Simulation summary

r²SCAN+rVV10 predicts that the band of the Si-O stretch of O bonded to Hf and Si (mixed with the Hf-O stretch of O bonded to Hf and Si; bend of OH bonded to Si; one mode per cell) at the reacting site after the step Si-O-H* + HfCl4 → Si-O-HfCl3* + HCl (earlier: SiCl4 binds at O-H and loses Cl as HCl, then H2O replaces the grafted group's Cl with OH, releasing HCl (three times)) on α-cristobalite SiO2(101) with a single-silanol density of 4.9 nm⁻² (cell area 1.6 nm²) (remark: not checked against measurements; the product may have lower forms) has an infrared intensity (per cell, field normal to the surface) of 50 km/mol. ωB97M-V/SMD//B3LYP-D4 gives the aqueous cleavage of the Si-Si bond of SiH(OH)-Si on an edge of a ten-atom cage cut from silicon and capped with H, as on a (100) face (a cluster model of silicon) by HF with H3O⁺ (3 further explicit waters, etchant at 1 mol/L, its parts already together, associative path) (remark: this method missed its lab check) an electronic energy of the reactant complex relative to the separated reactants of -45.3 kJ/mol, an electronic energy of the first transition state relative to the separated reactants (Si-F forms and H transfer) of -3.6 kJ/mol, an electronic energy of the intermediate relative to the separated reactants (adduct) of -10.6 kJ/mol, an electronic energy of the second transition state relative to the separated reactants (Si-Si breaks and 2 H transfers) of 26.6 kJ/mol and an electronic energy of the product complex relative to the separated reactants of -135.8 kJ/mol. DD-PBE0 on HSE06 geometries gives the C-Ca pair (C_O–Ca_Zr) in m-ZrO2 (charge -1, spin 1/2, on the O site with 3 Zr at a mean 2.09 Å, about C1 symmetry, nucleus: Zr with 6 O at 2.05 to 2.31 Å and 1 C at 2.25 Å, 2.25 Å from the atom with the most spin) (remark: the sign means little, as η is near 1) a quadrupole coupling eQVzz/h of ⁹¹Zr of -27.7 MHz. harmonic transition-state theory on r²SCAN+rVV10//rev-vdW-DF2 predicts that the reaction Ti(CH3)2Cp2* → Ti(CH2)(CH3)Cp2* + H* on Si-terminated C54-TiSi2(111) precovered with 8.8 Cl per nm² (surface cell area 1.82 nm²) (remark: the same calculation in rev-vdW-DF2 missed its lab check on clean surfaces' barriers; the surface itself rearranges; the layer rearranges into a lower form than its reference; the barrier may be far too high, as the path may not begin at the reactant's lowest pose; counts from the reactant's rearranged layer; the top may be too high, as its layer is in a higher form than the reactant's; may include a further rebuilding of the surface; only an estimate, as no saddle converged; may be too fast, as any rise to the separated fragments isn't counted) has a log10 of the forward rate constant in s⁻¹ (200 °C) of -18.9, a log10 of the forward rate constant in s⁻¹ (300 °C) of -13.2 and a log10 of the forward rate constant in s⁻¹ (400 °C) of -9.2. rev-vdW-DF2 predicts that Ta(HI)(NH)I4(ads) on nitrogen-terminated ε-TaN(10-11) (remark: some starts fell apart, so it may be short-lived) has a net Bader charge on the adsorbate of -1.16 e, a work function change on adsorption (one adsorbate per 1.12 nm²) of 0.09 eV and a highest harmonic wavenumber of the adsorbate of 2805 cm-1. RPBE//rev-vdW-DF2 gives SiH2Cl2* scission to SiHCl2* + H* on Si-terminated PtSi (011) (axis convention b < a < c) precovered by 5.1 F nm⁻² (surface cell area 1.58 nm²) (remark: it binds differently on the clean surface) an energy of the transition state less that on the clean surface, both relative to the gas of 0.59 eV. RPBE on rescaled r²SCAN geometries gives the C-N pair (interstitial C and interstitial N) in Rh (Fm-3m) (108-site supercell, 2.88 Å apart, sharing 2 host neighbours, C beside 6 Rh, N beside 6 Rh) (remark: not checked against measurements) a binding energy (positive if they attract) of -0.201 eV. r²SCAN on HSE06 geometries gives the Fe-N pair (Fe_Ga–N_i) in hexagonal GaN (charge -1, spin 3/2, about Cs symmetry, nucleus: Ga with 4 N at 1.91 to 1.98 Å, 3.24 Å from the atom with the most spin, mean of 2 alike) (remark: the isotropic part lacks core polarization; in a test radical the isotropic part was over 25% off the all-electron value) an isotropic ⁶⁹Ga hyperfine coupling a of 7.21 MHz and an axial ⁶⁹Ga hyperfine coupling b (A∥ = a + 2b) of 0.74 MHz. DFT (r2SCAN) gives the C-O pair (C_As–O_As) in cubic AlAs (charge 0, atom: Al with 1 C at 1.94 Å and 2 As at 2.45 Å, 1.9 Å from the defect) a Bader charge of Al (ground state) of 2.00 e and a change in the Bader charge of Al (from the perfect crystal) of 0.01 e. DD-r²SCAN predicts that the Al-F pair (Al_Si–F_i) in 4H-SiC (Si_h site, net magnetic moment 0 μB at q = 0 and 1 μB at q = -1, not the lowest-energy form but a metastable one at q = 0) (remark: a lower electronic state was found; one charge is never the lowest (negative U); one vibration describes it poorly; from an extrapolated curve; such values missed their lab check) has a Huang Rhys factor (charge -1, from the geometry of charge 0) of 87. DFT (r2SCAN) gives an ordered alloy with Cd substituting for 1 of 8 In atoms in InP (indium phosphide) (F-43m) (cell formula In7CdP8, SG F-43m, charge 0, shear plane (111), shear direction [11-2], other σ_ij = 0) a strain normal to the plane (at 1.4% shear strain) of 0.0 %, a strain normal to the plane (at 3.5% shear strain) of 0.0 %, a strain normal to the plane (at 7% shear strain) of -0.1 %, a strain normal to the plane (at 10.5% shear strain) of -0.2 %, a strain normal to the plane (at 14% shear strain) of -0.4 % and a strain normal to the plane (at 17.5% shear strain) of -0.5 %. PBEsol on r²SCAN geometries predicts that one impact of a neutral 25 eV Kr atom on H-terminated Si(100)-(2×1) (one H per dimer atom) (θ = 0°, impact point 0.1 Å from the uppermost Si atom, impact parameter 0.58 Å to an H at +1.4 Å and 0.10 Å to an Si at 0 Å relative to the top, T_s = 0 K) (remark: not checked against measurements; not converged with the k-mesh; one trajectory, not a mean) has a lasting energy change (of the relaxed slab and whatever left it, at rest, over the untouched slab and the free projectile) of 6.89 eV. DFT (r2SCAN) predicts that an In atom (bonded to 5 O; 3.83 Å from the defect) at an O vacancy (charge +2; the missing O was bonded to 2 In and 1 Ga; nearest metals Ga at 2.1 Å, In at 2.3 Å, In at 2.4 Å, In at 3.4 Å and In at 3.6 Å) in amorphous InGaO_x (In/Ga = 2/1) (remark: such values missed their lab check, which had only other elements; a learned potential made the glass) has a quadrupole coupling C_Q of ¹¹⁵In of -183 MHz and a field-gradient asymmetry η of 0.81. rev-vdW-DF2 predicts that an ordered monolayer of the carboxylic acid C7H6O2 (R-COOH → RCOO* + H*, R = phenyl, H* on a surface anion) on bare tetragonal SrTiO3(001), TiO2-ended (remark: this kind of calculation missed its lab check) has a packing density with the lowest energy per molecule (out of 2.2, 3.3 and 4.95) of 3.30 molecules/nm². HSE06-D3(BJ)//r²SCAN+rVV10 predicts that the etch step (*N)2Si(OH)2 + H3PO4(g) → (*N)Si(OH)2(OPO(OH)2)···*NH (H3PO4 adding across the Si-N back bond; once the site has reacted with 1 H2O; the site also has a dative bond to *NH2) on β-Si3N4(0001) with 6.0 NH2 and 6.0 NH per nm² (1.50 nm² cell) (remark: r2SCAN+rVV10 missed its lab check on barriers; a higher saddle may lie on the way) has an activation barrier (from the adsorbed state) of 0.93 eV, a transition-state energy (relative to the separated reactants) of -0.62 eV, a reverse barrier (from an intermediate) of 0.40 eV and an overall barrier (largest rise from any state to a later one) of 0.93 eV. rev-vdW-DF2 gives Al(N(CH3)2)2(dmap) adsorbed on Al-terminated Ni2Al3(10-11) (dmap: 1-dimethylamino-2-propoxide) (remark: this method missed its lab check) an adsorption energy (negative if bound) of -3.05 eV and a formation energy (against Al(s), CH4(g), H2O(g), NH3(g) and H2(g)) of 3.27 eV. HSE06 on r²SCAN+rVV10 geometries gives a free-standing (001) film of 2 cation layers cut from tetragonal (P42/nmc) Hf0.5Zr0.5O2 (indexed on a 3.6 × 3.6 × 5.2 Å cell, Hf and Zr in alternate planes, with 2 H2O taken up on each face per 26 Å² cell) (remark: not checked against measurements; it may have no barrier to the lower form; sensitive to the arrangement of H; only metastable; the k-mesh can miss a band edge) an ionisation energy (face with the higher vacuum level) of 6.42 eV, an ionisation energy (face with the lower vacuum level) of 5.89 eV, an electron affinity (face with the higher vacuum level) of 1.19 eV and an electron affinity (face with the lower vacuum level) of 0.66 eV. r²SCAN+rVV10 gives the reaction Ti(NMe2)3* → Ti(NMe2)2* + NMe2* (further dissociation; following Ti(NMe2)4 → Ti(NMe2)3* + NMe2*; the grafted Ti is bonded to three Cu of the surface) on Cu(111) clean surface (0.88 nm² surface cell) (remark: a structure isn't fully relaxed; the saddle may be that of another motion) a Ti-N distance at the transition state (a bond that the reaction breaks) of 3.36 Å and a lower bound on the transition state's imaginary frequency of 35 cm-1. r²SCAN on HSE06 geometries gives the Y-H pair (Y_La–H_i) in hexagonal La2O3 (P-3m1) (charge 0, spin 1/2, about Cs symmetry, nucleus: O with 4 La at 2.36 to 2.43 Å and 1 H at 2.46 Å, 2.46 Å from the atom with the most spin, mean of 2 alike) (remark: this charge is never the stable one) a quadrupole coupling eQVzz/h of ¹⁷O of -0.47 MHz and a net spin on the atom (in its Voronoi cell) of 0.062 electrons. hybrid DFT (HSE06) predicts that a Sc atom occupying an Al lattice site (Sc_Al) in GaAlSb2 (gallium aluminum antimonide) (P-4m2) (ordered phase of the alloy) has a distance from the Sc atom to its nearest neighbour, Sb (charge 0) of 2.81 Å and a displacement of the Sc atom from the lattice site (charge 0) of 0.03 Å. DFT (r2SCAN) predicts that hydrogen interstitial close to the amorphous HfO2/amorphous Al2O3 interface (distance to interface 1 = 1.1 Å, in a-Al2O3, CN(O) = 1 at q = +1, CN(Al) = 1 and CN(Hf) = 1 at q = -1) (remark: one site in one model; its depth differs with its charge; the same calculation in HSE06 missed its lab check) has a transition level above valence band of amorphous HfO2 (+1/-1) of 2.81 eV. DFT (r2SCAN) gives ZrN (zirconium nitride) (Fm-3m) (relaxed [100] tensile loading at a fixed hydrostatic pressure of −2 GPa, stress and strain measured from equilibrium at that pressure) (remark: past the first instability in r2SCAN) a transverse strain (along [010], at 10% tensile strain) of -1.4 %, a transverse strain (along [010], at 12.5% tensile strain) of -1.8 % and a transverse strain (along [010], at 15% tensile strain) of -2.1 %. DFT (r2SCAN) predicts that S migration by the interstitial mechanism in ScAl (Pm-3m) (at the highest saddle for diffusion in three dimensions, S next to 3 Al and 2 Sc, host Al displaced off the lattice sites) has a vibrational energy ħω of S in the fixed host (lower of two modes across the path) of 37 meV and a vibrational energy ħω of S in the fixed host (higher of two modes across the path) of 50 meV. r²SCAN-D4//ωB97X-D3(BJ) predicts that the gas-phase dissociative ionization e⁻ + TiCl3(hmds) → TiCl2(hmds) + Cl⁺ + 2 e⁻ (hmds: bis(trimethylsilyl)amido) (remark: not checked against measurements) has a thermochemical threshold energy at 0 K of 17.31 eV. DFT (LDA) predicts that polar orthorhombic (Pca21) Hf0.25Zr0.75O2 with Y on 6.25% of the cation sites and compensating vacancies on 1.56% of the O sites (stress-free, one quasi-random Zr23Hf7Y2O63 cell, single domain, axis 1 the long one and 3 along the polarization as counted from fluorite) (remark: not checked against measurements) has an elastic constant C11 of 387 GPa, an elastic constant C22 of 384 GPa, an elastic constant C33 of 374 GPa, an elastic constant C23 of 132 GPa, an elastic constant C13 of 131 GPa and an elastic constant C12 of 164 GPa. rev-vdW-DF2 gives an ordered monolayer of the alcohol C12H26O (R-OH → RO* + H*, R = dodecyl, H* on a surface anion) on pristine (110) face of RuO2 (surface density 2.55 molecules per nm², 1 in each cell) (remark: not checked against measurements; r2SCAN+rVV10's magnetism here may be an artefact; without spin, though the layer may be magnetic) a reaction energy per molecule (from the uncoated surface and the gas, negative if favourable) of -2.76 eV and a reaction energy per area (from the uncoated surface and the gas, negative if favourable) of -7.1 eV/nm². r²SCAN+rVV10 gives the TiN/Al0.67Sc0.33N/TiN stack in short circuit ((0001)-oriented wurtzite film, Ti-terminated (111) electrodes) (8 cation planes thick, ordered alloy with zigzag chains of the rarer cation, rock-salt TiN strained to fit the film, abrupt single-domain model, with Al in place of all the outermost cations at its top interface, polarized toward the top interface) (remark: not checked against measurements) a mean out-of-plane polar cation-anion offset in the bulk of 0.50 Å. DFT (r2SCAN) predicts that the hcp-Ru(0001)/CsCl-type-OsAl(110) interface (lowest layer listed first, 10 and 5 surface cells matched, strain within 2.4%, close-packed rows parallel) (remark: an idealized interface) has a net Bader charge per area of the lower Ru of -2.7 e/nm² and a net Bader charge per area of the upper OsAl of 2.7 e/nm². r²SCAN+rVV10 predicts that a surface O atom (bonded to 3 Ti, and to Cl of the adsorbate; 0.5 Å below the adsorbate-free surface's top heavy atom) beside intact adsorbed ClF3 on bare anatase TiO2(101) (coverage 0.86 per nm²) (remark: at best metastable, as a reacted form is lower) has a shortest bond length O-Ti of 2.05 Å, a longest bond length O-Ti of 2.11 Å and a bond length O-Cl (to the adsorbate) of 2.03 Å. hybrid DFT (HSE06) gives La on Al's site in Ga7AlAs8 (F-43m) (an ordered alloy) (remark: a further charge may be stable) an only stable charge of 0.00 e. hybrid DFT (HSE06) predicts that Al on Ga's site next to Mg on Ga's site in β-Ga2O3 (C2/m) (in its lowest form at each charge) (remark: not checked against measurements) has a transition level above valence band (0/-1) of 0.84 eV, a pressure coefficient of the transition level's height above the valence band (0/-1) of -5 meV/GPa and a pressure coefficient of the transition level's depth below the conduction band (0/-1) of 52 meV/GPa. DFT (r2SCAN) gives an O atom (bonded to 2 In, 1 Ga and 1 Zn; 3.52 Å from the defect) at an O vacancy holding two H (charge 0; as two H on metals; the missing O was bonded to 1 In and 2 Ga; nearest metals Ga at 1.8 Å, In at 2.2 Å, Ga at 2.4 Å, Ga at 3.4 Å and Ga at 3.8 Å) in non-crystalline In–Ga–Zn oxide with [In]:[Ga]:[Zn] = 2:3:1 (remark: such values missed their lab check; a learned potential made the glass) a quadrupole coupling C_Q of ¹⁷O of -2.50 MHz and a field-gradient asymmetry η of 0.39.